Computed values

Compound; Case; Functional; Remark; Result
TiO₂ (rutile); (111) epi layer, imposed strain = 50% of the fully clamped value on IrO₂, sp. gr. C2/m; DD-PBE0 on r²SCAN+rVV10 geometries; "not checked against measurements; its symmetry isn't settled"; calculated energy gap 3.0 eV
wurtzite Al₀.₇₅Sc₀.₂₅N with 4.17% Ca and 4.17% Hf on the cation sublattice; fully relaxed, single Al₃₂Sc₁₂Hf₂Ca₂N₄₈ SQS; DFT-r2SCAN; the same calculation in HSE06 missed its lab check; calculated energy gap (counting any defect levels) 3.4 eV